DFT results

Q: What does PBEsol give for a neutral native Cs interstitial in CsRb3H4 [Pm-3m] (calculated in a cell of 32 atoms)?
A: The calculated largest spacing between adjacent energy levels near the Fermi level is 2.213 eV and the calculated gap between the highest occupied and lowest unoccupied levels is 0.000 eV.

Q: What does PBE give for the (100) surface of GeSiO4 [Cmmm] (9.2 Å film)?
A: The average nearest-neighbor distance is 1.784 Å, the slab thickness between the outermost nuclei is 8.646 Å and the minimum distance between any two atoms is 1.707 Å.

Task: estimate the PBEsol result for CaMgF4 [P4/mmm].
Answer: average volume per atom 11.7 Å³/atom

Q: What does PBEsol give for layered LiTiO2?
A: The average DOS within approximately ±0.2 eV of the Fermi level is 0.393 states/eV per atom and the Fermi velocity averaged over the Fermi surface is 3.892 10⁵ m/s.

Task: estimate the PET-OMAD-S (machine-learned potential) result for cubic antiperovskite Ca3NBi.
Answer: highest zone-center phonon frequency of the computed cell 312.2 cm⁻¹

Q: What does HSE06@PBE give for the (001) surface plane of Zn2Te3O8 [C2/c] (d_slab = 11.5 Å)?
A: The ionization energy is 7.03 eV.

Task: estimate the SevenNet-l3i5 (machine-learned potential) result for the (100) surface plane of zirconium titanate (ZrTiO4) [C2/m] (d_slab = 15.6 Å).
Answer: surface energy per unit area 0.72 J/m²

Task: estimate the PBE result for the (010) surface of NiP [Pbca] (3.4 Å film).
Answer: average DOS within approximately ±0.4 eV of the Fermi level 0.494 states/eV per atom

Q: What does PBE+D3(BJ) give for Br substituting for Te in Mo2SSe2Te [P3m1] (under +1.5% of biaxial strain in the (0001) plane, 1 in 4)?
A: The calculated gap between the highest occupied and lowest unoccupied levels is 0.000 eV.

Q: What does PBE give for HfTiZr2O8 [P-1] (remark: doubtful: the cell and its end members may not have kept one structure)?
A: The alloy formation enthalpy from the P21/c parent compounds HfZrO4 and TiZrO4 is 8.235 meV per atom.

Task: estimate the PBE0@PBE result for the (010) surface of Zn2SSe [Pmc21] (6.7 Å film) (remark: doubtful: differences from other cells or methods may come from unequal k-meshes, smearings or other settings).
Answer: calculated bandgap energy 3.65 eV

Task: estimate the PET-OMat-S (machine-learned potential) result for Al5GaN4P2 [P31m].
Answer: C44 67.16 GPa, highest zone-center phonon frequency of the computed cell 718.1 cm⁻¹, Poisson's ratio νH in the Hill approximation 0.255, Vickers hardness (empirical model) 11.51 GPa, aggregate compressional wave velocity VP 8.447 km/s and transverse elastic wave velocity in the polycrystal 4.843 km/s

Task: estimate the PBE result for ZnCdBi4O12 [Pm].
Answer: E_form -0.80 eV/atom

Task: estimate the PBEsol result for neutral interstitial O in ScInN2 [P4/mmm] (calculated in a cell of 32 atoms).
Answer: maximum displacement of a host atom from its unrelaxed position 0.519 Å

Task: estimate the PBE result for a 2D sheet of WMoSTe3 [C2/m] (2L).
Answer: ionization energy 5.05 eV

Q: What does r2SCAN give for the (010) surface of SrCaCd4Sb4 [C2/m] (4.7 Å film)?
A: The calculated bandgap energy is 1.56 eV.

Q: What does PBE give for the (100) surface plane of GaAl4As5 [Imm2] (d_slab = 6.1 Å)?
A: The ionization energy is 5.29 eV.

Q: What does r2SCAN+D3(BJ) give for Bi on a lattice site in trigonal selenium [P3221] (11.1% Bi doping)?
A: The lattice constant a is 4.247 Å, the c-axis lattice parameter is 5.257 Å, the mean distance between the dopant and its 2 nearest neighbours is 2.757 Å and the lattice volume change on a per-atom basis is 0.150 %.

Task: estimate the revPBE result for the (0001) surface plane of hcp copper [P63/mmc] (d_slab = 6.2 Å) (remark: doubtful).
Answer: average DOS within approximately ±0.2 eV of the Fermi level 0.362 states/eV per atom

Q: What does HSE06@PBE give for the (001) surface plane of gamma-lithium aluminate (d_slab = 4.7 Å)?
A: The calculated bandgap energy is 5.11 eV.

Q: What does r2SCAN give for Si2GeO6 [C222] (remark: doubtful: the cell and its end members may not have kept one structure)?
A: The alloy formation enthalpy from the P6222 parent compounds SiO2 and GeO2 is 3.122 meV per atom.

Task: estimate the HSE06+D3(BJ) result for the (110) surface plane of zinc blende indium arsenide [F-43m] (d_slab = 13.1 Å).
Answer: calculated minimum direct band gap 1.078 eV
In experiments on bulk InAs (cubic, F-43m), the band gap is 0.36 eV (300 K).

Q: What does LDA give for the (0001) surface plane of indium (In) [P63/mmc] (d_slab = 19.0 Å)?
A: The WF is 4.11 eV.
In experiments on In (I4/mmm), the work function is 4.2 eV (clean surface in vacuum).

Task: estimate the MACE-MPA-0 (machine-learned potential) result for RbPb2AsBr2 [P-6m2].
Answer: B0 24 GPa